Simulation summary

Ru-Al compound RuAl [Pm-3m], random distribution of F on the Ru sublattice, 6.1 per 100 lattice sites, or 12% of the Ru sites, atoms at rest, averaged over directions; LDA + Kubo-Greenwood on PBEsol geometries (remark: many defects may have changed form on relaxing; not fully relaxed); residual resistivity: 75.8 μΩ cm; residual resistivity per defect concentration: 12 μΩ cm per % of sites
Ta [Im-3m], random distribution of Zn on the Ta sublattice, 6.0 per 100 lattice sites, atoms at rest, averaged over directions; PBEsol + Kubo-Greenwood; residual resistivity: 29.4 μΩ cm; residual resistivity per defect concentration: 4.9 μΩ cm per % of sites